DFT results

## gaseous SeO2, name: selenium dioxide
ωB97M-V without VV10//ωB97X-D3(BJ) results
molecular dipole moment: 2.99 D

## gaseous ZnEt2(NCMe), NCMe: acetonitrile
PBE0-D3(BJ) results
μ: 5.71 D
highest occupied molecular orbital (HOMO) energy: -5.86 eV
calculated frontier orbital energy gap: 5.26 eV
ZPVE: 458.5 kJ mol⁻¹
standard molar entropy at 298 K: 507 J/(mol K)
harmonic wavenumber of the most intense infrared absorption: 3016 cm-1

## gaseous C3F8, name: octafluoropropane
ωB97M-V without VV10//ωB97X-D3(BJ) results
molecular dipole moment: 0.13 D
rotationally averaged electronic polarisability in the static limit: 6.82 Å3

## an isolated pair of neutral Ga and Ge atoms, lowest electronic state found, positive if the Ge end is positive
scalar-relativistic r2SCAN results
electric dipole moment at an internuclear distance of 0.25 Å: 3.19 D
electric dipole moment at an internuclear distance of 0.3 Å: 1.52 D
electric dipole moment at an internuclear distance of 0.35 Å: 0.15 D
electric dipole moment at an internuclear distance of 0.4 Å: 0.22 D
electric dipole moment at an internuclear distance of 0.45 Å: 0.76 D
electric dipole moment at an internuclear distance of 0.5 Å: 0.74 D

## gaseous Si(OCH3)(OSiH3)3
ωB97X-D3(BJ) results
molecular dipole moment: 1.13 D

## gaseous RhH(SiHCl2)(acac)(CO), acac: acetylacetonate
ωB97X-D3(BJ) results
molecular dipole moment: 4.01 D

## an isolated pair of neutral O and Co atoms, lowest electronic state found, positive if the Co end is positive
scalar-relativistic r2SCAN results
electric dipole moment at an internuclear distance of 0.125 Å: -0.95 D
electric dipole moment at an internuclear distance of 0.15 Å: 0.08 D
electric dipole moment at an internuclear distance of 0.2 Å: 1.23 D
electric dipole moment at an internuclear distance of 0.25 Å: 1.15 D
electric dipole moment at an internuclear distance of 0.3 Å: 0.67 D
electric dipole moment at an internuclear distance of 0.35 Å: 0.01 D

## gaseous Sc(nacnac)3, nacnac: N,N'-dimethyl-2,4-pentanediiminato
PBE0-D3(BJ) results
μ: 0.09 D
highest occupied molecular orbital (HOMO) energy: -4.98 eV
calculated frontier orbital energy gap: 4.24 eV
ZPVE: 1528.4 kJ mol⁻¹
standard molar entropy at 298 K: 852 J/(mol K)
harmonic wavenumber of the most intense infrared absorption: 1619 cm-1

## isolated neutral K–Kr diatomic system, lowest electronic state found, positive if the Kr end is positive
scalar-relativistic r2SCAN results
electric dipole moment at an internuclear distance of 2 Å: 0.72 D
electric dipole moment at an internuclear distance of 2.2 Å: 1.46 D
electric dipole moment at an internuclear distance of 2.4 Å: 1.95 D
electric dipole moment at an internuclear distance of 2.6 Å: 2.20 D
electric dipole moment at an internuclear distance of 2.8 Å: 2.26 D
electric dipole moment at an internuclear distance of 3 Å: 2.19 D

## gaseous AlHEt2, name: diethylhydridoaluminium
ωB97M-V without VV10//ωB97X-D3(BJ) results
molecular dipole moment: 0.67 D

## an isolated pair of neutral Ni and Ru atoms, lowest electronic state found, positive if the Ru end is positive
scalar-relativistic r2SCAN results
electric dipole moment at an internuclear distance of 1.3 Å: 1.85 D
electric dipole moment at an internuclear distance of 1.4 Å: 1.78 D
electric dipole moment at an internuclear distance of 1.5 Å: 1.55 D
electric dipole moment at an internuclear distance of 1.6 Å: 0.76 D
electric dipole moment at an internuclear distance of 1.8 Å: 0.63 D
electric dipole moment at an internuclear distance of 2 Å: 0.52 D

## gaseous Sr(C5Me5)2
PBE0-D3(BJ) results
μ: 2.30 D
highest occupied molecular orbital (HOMO) energy: -5.14 eV
calculated frontier orbital energy gap: 4.13 eV
ZPVE: 1156.8 kJ mol⁻¹
standard molar entropy at 298 K: 752 J/(mol K)
harmonic wavenumber of the most intense infrared absorption: 3021 cm-1

## gaseous [In(NCO)3]2
PBE0-D3(BJ) results
μ: 0.94 D
highest occupied molecular orbital (HOMO) energy: -8.98 eV
calculated frontier orbital energy gap: 6.36 eV
ZPVE: 211.5 kJ mol⁻¹
standard molar entropy at 298 K: 720 J/(mol K)
harmonic wavenumber of the most intense infrared absorption: 2326 cm-1

## gaseous ZrCl3(NEt2)
PBE0-D3(BJ) results
μ: 4.12 D
highest occupied molecular orbital (HOMO) energy: -7.38 eV
calculated frontier orbital energy gap: 5.49 eV
ZPVE: 373.8 kJ mol⁻¹
standard molar entropy at 298 K: 499 J/(mol K)
harmonic wavenumber of the most intense infrared absorption: 409 cm-1

## an isolated pair of neutral Ni and Kr atoms, lowest electronic state found, positive if the Kr end is positive
scalar-relativistic r2SCAN results
electric dipole moment at an internuclear distance of 1.2 Å: -1.49 D
electric dipole moment at an internuclear distance of 1.3 Å: -1.47 D
electric dipole moment at an internuclear distance of 1.4 Å: -1.30 D
electric dipole moment at an internuclear distance of 1.5 Å: -1.03 D
electric dipole moment at an internuclear distance of 1.6 Å: -0.72 D
electric dipole moment at an internuclear distance of 1.8 Å: -0.05 D

## gaseous C2H3, name: vinyl radical
ωB97M-V without VV10//ωB97X-D3(BJ) results
molecular dipole moment: 0.71 D

## gaseous YCl2(hmds), hmds: bis(trimethylsilyl)amido
PBE0-D3(BJ) results
μ: 4.13 D
highest occupied molecular orbital (HOMO) energy: -7.30 eV
calculated frontier orbital energy gap: 6.62 eV
ZPVE: 603.9 kJ mol⁻¹
standard molar entropy at 298 K: 619 J/(mol K)
harmonic wavenumber of the most intense infrared absorption: 1135 cm-1

## gaseous Rh(NH2)2Cl(PF3)
ωB97X-D3(BJ) results
molecular dipole moment: 4.88 D

## isolated neutral Ar–Sc diatomic system, lowest electronic state found, positive if the Sc end is positive
scalar-relativistic r2SCAN results
electric dipole moment at an internuclear distance of 1.8 Å: -1.75 D
electric dipole moment at an internuclear distance of 2 Å: -2.78 D
electric dipole moment at an internuclear distance of 2.2 Å: -3.41 D
electric dipole moment at an internuclear distance of 2.4 Å: -2.72 D
electric dipole moment at an internuclear distance of 2.6 Å: -2.48 D
electric dipole moment at an internuclear distance of 2.8 Å: -2.14 D

## gaseous GeH4
PBE0-D3(BJ) results
μ: 0.00 D
highest occupied molecular orbital (HOMO) energy: -9.63 eV
calculated frontier orbital energy gap: 9.37 eV
ZPVE: 77.8 kJ mol⁻¹
standard molar entropy at 298 K: 217 J/(mol K)
harmonic wavenumber of the most intense infrared absorption: 2170 cm-1

## gaseous ZrC17H34O6, the monomer of Zr2(C8H13O3)2(OiPr)6 (C8H13O3 has SMILES CC([O-])=CC(=O)OC(C)(C)C), from the crystal with space group P-1, 2 formula units per primitive cell
rev-vdW-DF2 results
molecular dipole moment: 1.71 D

## isolated neutral C–Sb diatomic system, lowest electronic state found, positive if the Sb end is positive
scalar-relativistic r2SCAN results
electric dipole moment at an internuclear distance of 0.5 Å: 3.02 D
electric dipole moment at an internuclear distance of 0.6 Å: 3.04 D
electric dipole moment at an internuclear distance of 0.7 Å: 2.76 D
electric dipole moment at an internuclear distance of 0.8 Å: -1.68 D
electric dipole moment at an internuclear distance of 0.9 Å: -1.41 D
electric dipole moment at an internuclear distance of 1 Å: 0.19 D

## gaseous In(dmae), dmae: 2-dimethylaminoethoxo
PBE0-D3(BJ) results
μ: 3.86 D
highest occupied molecular orbital (HOMO) energy: -5.87 eV
calculated frontier orbital energy gap: 4.90 eV
ZPVE: 376.9 kJ mol⁻¹
standard molar entropy at 298 K: 394 J/(mol K)
harmonic wavenumber of the most intense infrared absorption: 2991 cm-1

## gaseous Hf(SiCl(OSiH3)2)Cp2Cl
ωB97X-D3(BJ) results
molecular dipole moment: 4.86 D

## an isolated pair of neutral Be and Cs atoms, lowest electronic state found, positive if the Cs end is positive
scalar-relativistic r2SCAN results
electric dipole moment at an internuclear distance of 0.4 Å: 2.56 D
electric dipole moment at an internuclear distance of 0.45 Å: 3.06 D
electric dipole moment at an internuclear distance of 0.5 Å: 2.21 D
electric dipole moment at an internuclear distance of 0.6 Å: 1.01 D
electric dipole moment at an internuclear distance of 0.7 Å: -0.57 D
electric dipole moment at an internuclear distance of 0.8 Å: 0.55 D

## isolated neutral Be–Y diatomic system, lowest electronic state found, positive if the Y end is positive
scalar-relativistic r2SCAN results
electric dipole moment at an internuclear distance of 1.4 Å: 4.55 D
electric dipole moment at an internuclear distance of 1.5 Å: 4.09 D
electric dipole moment at an internuclear distance of 1.6 Å: 3.80 D
electric dipole moment at an internuclear distance of 1.8 Å: 4.15 D
electric dipole moment at an internuclear distance of 2 Å: 1.71 D
electric dipole moment at an internuclear distance of 2.2 Å: 2.12 D

## gaseous TaH2Cl2, name: dichlorodihydridotantalum
ωB97M-V without VV10//ωB97X-D3(BJ) results
molecular dipole moment: 0.99 D

## isolated neutral N–Sn diatomic system, lowest electronic state found, positive if the Sn end is positive
scalar-relativistic r2SCAN results
electric dipole moment at an internuclear distance of 0.15 Å: -0.61 D
electric dipole moment at an internuclear distance of 0.2 Å: -0.61 D
electric dipole moment at an internuclear distance of 0.25 Å: -1.07 D
electric dipole moment at an internuclear distance of 0.3 Å: -1.40 D
electric dipole moment at an internuclear distance of 0.35 Å: -1.90 D
electric dipole moment at an internuclear distance of 0.4 Å: -2.65 D

## gaseous TeH(OH)
PBE0-D3(BJ) results
μ: 1.42 D
highest occupied molecular orbital (HOMO) energy: -6.46 eV
calculated frontier orbital energy gap: 4.57 eV
ZPVE: 52.3 kJ mol⁻¹
standard molar entropy at 298 K: 272 J/(mol K)
harmonic wavenumber of the most intense infrared absorption: 3883 cm-1

## gaseous Bi(SiH3)2, name: bis(silyl)bismuth
ωB97M-V without VV10//ωB97X-D3(BJ) results
molecular dipole moment: 0.79 D

## gaseous NiF(acac), name: (acetylacetonato)fluoronickel
ωB97M-V without VV10//ωB97X-D3(BJ) results
molecular dipole moment: 5.91 D

## an isolated pair of neutral Rh and W atoms, lowest electronic state found, positive if the W end is positive
scalar-relativistic r2SCAN results
electric dipole moment at an internuclear distance of 1.5 Å: 0.76 D
electric dipole moment at an internuclear distance of 1.6 Å: 1.10 D
electric dipole moment at an internuclear distance of 1.8 Å: 1.58 D
electric dipole moment at an internuclear distance of 2 Å: 1.38 D